Compound, Symmetry, Case, Theory, Remark, Result
Mo6Ni7, R-3m, "(10-11) surface, 8.0 Å film", HSEsol, -, work function 4.50 eV
wurtzite-stannite CdCu₂GeS₄, Pmn2₁, "Ga on the Ge site (Ga_Ge), 1-in-4 replacement", DFT (r2SCAN), -, lattice constant a 7.669 Å; lattice constant b 6.555 Å; lattice constant c 6.305 Å; mean distance from the doped site to its 4 nearest neighbours 2.279 Å; change in volume per atom 0.106 %
InWO₄, P2₁/c, "(001)-oriented surface, d_slab = 8.0 Å", MS1, -, density of states within about 0.2 eV of the Fermi level 0.233 states/eV per atom
Mo3Al2C, P4132, -, DFT (LDA), -, density of states within about 0.4 eV of the Fermi level 0.680 states/eV per atom
trigonal GeSb₄Te₇, -, "Zn on the Ge site (Zn_Ge), 1-in-4 replacement", r2SCAN+rVV10, -, lattice constant a 4.264 Å; lattice constant c 24.05 Å; mean distance from the doped site to its 6 nearest neighbours 2.905 Å; change in volume per atom -0.489 %
Rh₄ZrHfMg₂, P4/mmm, -, r2SCAN+rVV10, -, density of states within about 0.4 eV of the Fermi level 0.274 states/eV per atom
InSbS₂Se, P2₁/m, "2D sheet, 2L", HSE06+D3, -, calculated band gap 2.10 eV
Tl₂Pd₃SeS, R3m, -, DFT (r2SCAN), -, bulk modulus 58 GPa
YbCuSb, P63/mmc, "Ag substituting for Cu, 1 in 8", DFT-PBEsol, "doubtful: the average over energy may be far from the value at the Fermi level itself, and can even change the other way", density of states within about 0.4 eV of the Fermi level 3.941 states/eV per atom
NbTa₄, I4/m, "(001)-oriented surface, d_slab = 8.2 Å", hybrid DFT (HSE06), doubtful: it includes the strain energy of another functional's geometry, surface energy 2.57 J/m2
Cu₅Rh, Cmmm, "(100)-oriented surface, d_slab = 3.7 Å", HISS, doubtful, density of states within about 0.2 eV of the Fermi level 0.316 states/eV per atom
VMoPt14, P4/mmm, "neutral Pt vacancy (site 1 of 5), 32-atom cell", DFT-PBEsol, doubtful, net spin moment of the cell 0.000 μB